Calculated properties

the V-Fe-Pt compound V2Fe5Pt (space group C222) was studied in MACE-MPA-0 (machine-learned potential) (remark: doubtful: the cell and its end members may not have kept one structure), where its mixing energy relative to VPt3 and VFe3 in the I4/mmm structure equals -5.559 meV per atom.
Within r2SCAN, the V-Fe-Pt compound V2Fe3Pt3 (space group C222) (remark: doubtful: it includes the strain energy of another functional's geometry) is found to have a mixing energy relative to VPt3 and VFe3 in the I4/mmm structure of -138.0 meV per atom.